Computed values

r2SCAN predicts that Sc3HfZr2Ir6 (space group Cmmm) has a mean bond length at the Zr site for 14-fold coordination of 3.008 Å. r2SCAN gives intermetallic Hf3Zr5In2Bi2 (space group Imm2, orthorhombic) a mean bond length at the Zr site for 14-fold coordination of 3.306 Å. r2SCAN predicts that ZrTi2Pd5 (space group Imm2) has a mean bond length at the Zr site for 14-fold coordination of 2.961 Å.